Computed values

3C-SiC (space group F-43m), Ta on Si's site, charge +1, no free-carrier scattering, 1e20 defects/cm³ by r²SCAN + T-matrix and Boltzmann transport (remark: this method missed its lab check on dopants that give free carriers) => avg. phonon-defect scattering rate (ΔM only, f = 2 THz) 3.1 ns⁻¹, avg. phonon-defect scattering rate (ΔM only, f = 3 THz) 37 ns⁻¹, avg. phonon-defect scattering rate (ΔM only, f = 4 THz) 570 ns⁻¹, avg. phonon-defect scattering rate (ΔM only, f = 6 THz) 140 ns⁻¹, avg. phonon-defect scattering rate (ΔM only, f = 8 THz) 66 ns⁻¹, avg. phonon-defect scattering rate (ΔM only, f = 12 THz) 62 ns⁻¹